Computed values

amorphous SiO2 with 4.1 Si-CH3 per nm², recoil ejection of H from the surface, 1.45 nm² slab at 0 K, outermost H launched along the outward normal, 1 bond to substrate C; r2SCAN molecular dynamics (remark: not checked against measurements; a learned potential made the glass); threshold energy for recoil ejection: 4.95 eV; ratio of the threshold recoil energy Tth to the fixed-atom removal energy E_rem: 1.03
NH2/NH-terminated β-Si3N4(10-10) (4.5 and 4.5 nm⁻², respectively), recoil ejection of NH2 from the surface, T = 0 K, supercell area 1.32 nm², outward normal recoil of the whole NH2 species, with its N atom 0.52 Å deeper than the topmost atom and 1 N–Si bond to the surface; r2SCAN molecular dynamics (remark: not checked against measurements; the threshold for a recoil of one of its atoms alone could be quite different); threshold energy for recoil ejection: 5.22 eV; ratio of the threshold recoil energy Tth to the fixed-atom removal energy E_rem: 1.12
bare buckled-dimer Si(100)-p(2×2) + F (13.5 nm⁻²), recoil ejection of F from the surface, 1.18 nm² slab at 0 K, outermost F launched along the outward normal, 1 bond to substrate Si; r2SCAN molecular dynamics (remark: this method missed its lab check on differences between elements' cohesive energies); threshold energy for recoil ejection: 7.43 eV; ratio of the threshold recoil energy Tth to the fixed-atom removal energy E_rem: 1.29